With r²SCAN, we obtain for AcCu2Al5 in Immm a net magnetic moment of 0.00 μB per atom.
Calculations on Fm-3m Cu(100) on P2/c Lu2WO6(001) with r2SCAN+rVV10 with HSE06 band edges (remark: this method failed a lab check: a barrier's change between two metals on one substrate) yield an electron barrier of 0.951 eV and a hole barrier of 3.79 eV.
With r2SCAN+rVV10, we obtain for F-43m HfPdSn(100) on I-42m Cu2CdSnTe4(001) a work of separation of 2.05 J/m², a shortest distance across of 2.66 Å and an interface dipole of -0.418 eV.
Calculations on a film of ZrTe3(001) (P21/m) on BAs(110) (F-43m) with r2SCAN+rVV10 (remark: this method failed a lab check: work of separation) yield a work of separation of 0.211 J/m².
Calculations on a film of CaPtO3(001) (Cmcm) on BaI2(001) (Pnma) with r2SCAN+rVV10 yield a shortest distance across of 2.43 Å.
Calculations on Zn(0001) on a LiNbO3(11−20) substrate with r2SCAN+rVV10 with HSE06 band edges yield an electron barrier of 0.585 eV.
With r2SCAN+rVV10, we obtain for ML MoSSe (Se side down) in contact with Pd(100) a unrelaxed work of separation of 1.49 J/m², a spacing of 2.37 Å, a work function of the contact of 5.17 eV and a change of vacuum level on adding the sheet of 0.290 eV.
With r2SCAN+rVV10 with HSE06 band edges, we obtain for the NiAl(110) (Pm-3m)/La2O2S(0001) (P-3m1) interface, fit 2 (remark: this method failed a lab check: a barrier's change between two metals on one substrate) an electron barrier of 1.48 eV and a hole barrier of 2.60 eV.
With r2SCAN+rVV10 with HSE06 band edges, we obtain for P-43m Cu3NbS4(100) on Amm2 BaTiO3(100) a valence offset (film less substrate) of 1.09 eV and a conduction offset (film less substrate) of 0.155 eV.
Calculations on β-Al0.25In0.25Ga1.5O3/β-Al0.75In0.5Ga0.75O3, coherently strained to (001)-oriented β-Al0.25In0.25Ga1.5O3 with a dielectric-dependent hybrid + spin-orbit coupling yield an electron barrier from the first layer into the second of 0.0814 eV, a calculated first layer's gap of 4.93 eV and a calculated second layer's gap of 4.96 eV.
With r²SCAN, we obtain for a (101) slab of Fe8Co2Ga in C2/m a work function of 3.89 eV.
Calculations on P2/c InTaO4(010) on R-3c InBO3(10-11) with r2SCAN+rVV10 with HSE06 band edges yield a valence offset (film less substrate) of 0.308 eV and a conduction offset (film less substrate) of 0.908 eV.
Calculations on P63/mmc BN(0001) on Cmcm BaPdS2(010) with r2SCAN+rVV10 yield a work of separation of 0.366 J/m², a shortest distance across of 3.15 Å and an interface dipole of -0.180 eV.
With r2SCAN+rVV10, we obtain for a film of Ti3Al(0001) (P63/mmc) on GeTe(100) (Fm-3m) (remark: this method failed a lab check: work of separation) a work of separation of 2.58 J/m².
Calculations on P-62m Pd2Si(10-10) on 4H SiC(10-10) with r2SCAN+rVV10 yield a shortest distance across of 1.91 Å and an interface dipole of -0.328 eV.
Calculations on P63/mmc Sm(0001) on Fm-3m HfO2(111) with r2SCAN+rVV10 with HSE06 band edges (remark: this method failed a lab check: a barrier's change between two metals on one substrate; 4f levels left out) yield an electron barrier of 0.993 eV and a hole barrier of 4.44 eV.
With r²SCAN, we obtain for MgNi4Ga3 in R-3m a bulk modulus of 149 GPa.
With r2SCAN+rVV10, we obtain for a film of MoSi2(101) (I4/mmm) on InAs(110) (F-43m) a shortest distance across of 2.33 Å and an interface dipole of 0.995 eV.
With r2SCAN+rVV10 with HSE06 band edges, we obtain for the CoB(110) (Pnma)/MgTe2(110) (Pa-3) interface (remark: this method failed a lab check: a barrier's change between two metals on one substrate) an electron barrier of 0.816 eV and a hole barrier of 0.927 eV.
Calculations on P63mc CdSe(11-20) on R-3m RbLuO2(10-14) with r2SCAN+rVV10 with HSE06 band edges yield a valence offset (film less substrate) of 0.266 eV and a conduction offset (film less substrate) of -3.45 eV.
With r2SCAN+rVV10, we obtain for Pnnm FeAs2(010) on P63mc ZnO(11-20) a work of separation of 0.989 J/m², a shortest distance across of 1.81 Å and an interface dipole of 0.340 eV.
Calculations on Fm-3m Ir2P(110) on Fd-3m MgAl2O4(110) with r2SCAN+rVV10 (remark: this method failed a lab check: work of separation) yield a work of separation of 1.57 J/m².
Calculations on Fd-3m Si(110) on P42/mnm Bi2MgO6(110) with r2SCAN+rVV10 with HSE06 band edges yield a valence offset (film less substrate) of 1.36 eV and a conduction offset (film less substrate) of 1.40 eV.
Calculations on Hg0.25Mg0.75S0.375Se0.3125Te0.3125/In0.1875Al0.8125As0.375Sb0.625, coherently strained to (110)-oriented GaSb with HSE06 + spin-orbit coupling (remark: this method failed a lab check: barrier for electrons) yield an electron barrier from the first layer into the second of 0.821 eV.
With r2SCAN+rVV10, we obtain for a film of LaPb3(100) (Pm-3m) on TaN(100) (Fm-3m) a work of separation of 1.53 J/m², a shortest distance across of 2.59 Å and a contact potential of 0.106 eV.
With r2SCAN+rVV10, we obtain for a film of Re(10-11) (P63/mmc) on CoSi2(110) (Fm-3m), fit 4 a work of separation of 4.72 J/m², a shortest distance across of 2.37 Å and a contact potential of 0.179 eV.
With r2SCAN+rVV10, we obtain for a film of NiAl(110) (Pm-3m) on Al2O3(01-12) (R-3c), fit 2 (remark: this method failed a lab check: work of separation) a work of separation of 1.20 J/m².
Calculations on a film of SbI3(01-12) (R-3) on InP(111)B (F-43m) with r2SCAN+rVV10 yield a work of separation of 0.484 J/m², a shortest distance across of 2.46 Å and an interface dipole of 0.893 eV.
Calculations on MgCN2 in R-3m with r²SCAN yield a net magnetic moment of 0.00 μB per atom.
With r2SCAN+rVV10, we obtain for Ag(001) on a VC(001) substrate a work of separation of 1.67 J/m², a work of adhesion (at most twice the metal's surface energy) of 1.67 J/m², a contact angle of 73.1 degrees and a spacing of 2.36 Å.
With HSE06 + spin-orbit coupling, we obtain for Ge1−xSnx (x = 0.125)/Si0.0625Ge0.84375Sn0.09375, coherently strained to (001)-oriented Ge0.875Sn0.125 an electron barrier from the first layer into the second of 0.110 eV, a hole barrier from the first layer into the second of 0.0344 eV, a calculated first layer's gap of 0.268 eV and a calculated second layer's gap of 0.413 eV.
Calculations on the NbSe2(0001) (P63/mmc)/MoS2(0001) (R3m) interface with r2SCAN+rVV10 with HSE06 band edges (remark: this method failed a lab check: a barrier's change between two metals on one substrate) yield an electron barrier of 1.15 eV and a hole barrier of 0.263 eV.